{"compound": "RuIr3", "space_group": "No. 123", "method": "PBEsol", "electronic density of states near the Fermi level (within about 0.4 eV) [states/eV per atom]": 0.901}
{"compound": "Li6Be3Si2Ge", "space_group": "No. 44", "method": "SevenNet-l3i5 (machine-learned potential)", "atomic volume [A^3/atom]": 12.1}
{"compound": "Nb4Rh (11-20)", "space_group": "No. 166", "system": "9.1 Å slab", "method": "HISS", "calculated VBM–CBM gap [eV]": 0.00}
{"compound": "CoCu6Al", "space_group": "Pmmm", "system": "Fe substituting for Co, 1 in 4", "method": "PBEsol", "electronic density of states near the Fermi level (within about 0.4 eV) [states/eV per atom]": 0.529, "spin polarization P close to the Fermi level [%]": -2.51, "net μ_spin per cell [Bohr magnetons]": 0.997, "largest local magnetic moment (spin contribution) [Bohr magnetons]": 2.544}
{"compound": "Ta2VFe", "space_group": "P4/mmm", "method": "PBEsol", "elastic tensor component C12 [GPa]": 179.7, "elastic tensor component C13 [GPa]": 153.5, "elastic tensor component C33 [GPa]": 355.2, "elastic tensor component C44 [GPa]": 85.00, "largest local magnetic moment (spin contribution) [Bohr magnetons]": 0.463, "Poisson's ratio from the Hill-averaged bulk and shear moduli": 0.328}
{"compound": "Rb2CrCl4", "space_group": "I4/mmm", "method": "HSE06", "remark": "doubtful: it includes the strain energy of another functional's geometry", "E_form [eV atom⁻¹]": -1.83}
{"compound": "FeRh2Pt", "space_group": "I-4m2", "method": "vdW-DF2", "remark": "doubtful: it includes the strain energy of another functional's geometry", "E_form [eV atom⁻¹]": 0.00}
{"compound": "HfNb2Mo (110)", "space_group": "No. 123", "system": "6.8 Å slab", "method": "r2SCAN", "average nearest-neighbor distance [Å]": 2.753, "height difference between the highest and lowest nuclei in the film [Å]": 4.535, "min. internuclear distance [Å]": 2.667}
{"compound": "majindeite (Mg2Mo3O8)", "system": "Ta atom occupying a Mg lattice site (6-fold site), 1 in every 4 substituted", "method": "PBEsol", "remark": "doubtful: a label or description may not fit the structure that was computed", "electronic density of states near the Fermi level (within about 0.4 eV) [states/eV per atom]": 0.168}
{"compound": "Sc4RhPd2Au", "space_group": "No. 166", "method": "PBEsol", "remark": "without LO-TO splitting", "highest-frequency Γ mode without LO–TO splitting [1/cm]": 251}
{"compound": "CuInS2", "space_group": "Pnma", "observed": "CuInS2 (roquesite, I-42d): hole mass 1.3 m_e (Hall effect)", "method": "PBEsol", "remark": "doubtful: the gap is so narrow that the bands may be inverted", "harmonic average of the effective mass of holes over crystal directions [mₑ]": 0.812}
{"compound": "Mg6IrPd2", "space_group": "No. 164", "method": "MS0", "electronic density of states near the Fermi level (within about 0.4 eV) [states/eV per atom]": 0.337}